Calculated properties

1. BiAsSeTe2, 2D sheet: PBE electron affinity 4.47 eV
2. CdSeMoO6, 2D sheet, under an in-plane biaxial strain of +1%: revTPSS electron affinity 5.00 eV
3. Sc2SeTe2, 2D sheet, +2% in-plane uniaxial strain perpendicular to the shortest lattice vector: PBE electron affinity 4.63 eV
4. BN, sheet: revPBE+D3(BJ) electron affinity 1.05 eV
5. SnSe, 2D sheet: HSE06@PBE electron affinity 3.24 eV
6. GaP, 2D sheet: HSE03 electron affinity 3.71 eV
7. TiSnS4, 2D sheet: r2SCAN electron affinity 6.42 eV
8. KI, 2D sheet, fixed TlI cell: PBEsol electron affinity 1.67 eV